a C1 O2(0001) slab (P3121, no. 152) (6.1 Å film) was studied in r2SCAN meta-GGA, where its ionization potential (IP) equals 9.67 eV.
Within PBE+D3(BJ), a sheet of 1T-HfSe2 (P-3m1) (1 layer) is found to have an ionization potential (IP) of 5.48 eV.
Within DFT (PBEsol), an ultrathin sheet of Al1 Cl3 is found to have an ionization potential (IP) of 7.88 eV.
a C1 Cd1 Se1 Zr1(11-20) slab (P3m1, no. 156) (6.0 Å film) was studied in r2SCAN meta-GGA, where its ionization potential (IP) equals 3.56 eV.
Within DFT (PBE), a Ge2 Si1(100) slab (C2/m, no. 12) (6.0 Å film, hydrogen-capped) is found to have an ionization potential (IP) of 4.62 eV.
Within r2SCAN+rVV10, an ultrathin sheet of As2 O3 (P21/c, no. 14) (1 layer) is found to have an ionization potential (IP) of 6.50 eV.
Within DFT (PBEsol), the (010) surface of GeSi2N4 (P21/m) (7.4 Å film) is found to have an ionization potential (IP) of 5.87 eV.
an Ag1 Na1 O1(110) slab (F-43m, no. 216) (4.0 Å film) was studied in RPBE, where its ionization potential (IP) equals 4.59 eV.
Within r2SCAN meta-GGA, a Mg3 P2(11-20) slab (P-3m1, no. 164) (6.2 Å film) is found to have an ionization potential (IP) of 4.77 eV.
Within DFT-LDA, a cubic KBH4(110) slab (F-43m, no. 216) (11.9 Å film) is found to have an ionization potential (IP) of 6.48 eV.
Within DFT (PBE), an O5 Ta2(010) slab (Cmmm, no. 65) (13.1 Å film) is found to have an ionization potential (IP) of 5.61 eV.
A (11-20)-oriented film of Cd1 Hg1 Te2 (about 7 Å thick ({110} on the underlying cubic axes)) was studied in AM05, where its ionization potential (IP) equals 5.09 eV.